First-principles data

Crystal  System  Theory  Remark  Result
Si(111), with one OH on each top Si atom  ordered monolayer of the aminosilane C22H49NSi (O-H* + R-SiMe2(NMe2) → O-SiMe2R* + HNMe2, R = octadecyl), 2.23 molecules per nm², 2 per cell  BEEF-vdW on rev-vdW-DF2 geometries  not checked against measurements  reaction energy per molecule (from the uncoated surface and the gas, negative if favourable) -1.72 eV
incoming Al atom adsorbed on Mo(110) with 14.3 Al per nm² already on the surface  1.75 nm² cell  optB88-vdW//rev-vdW-DF2  the same calculation in rev-vdW-DF2 missed its lab check on clean surfaces; the clean surface's cell may differ in width  change in adsorption energy from the clean surface (positive if weaker) 0.52 eV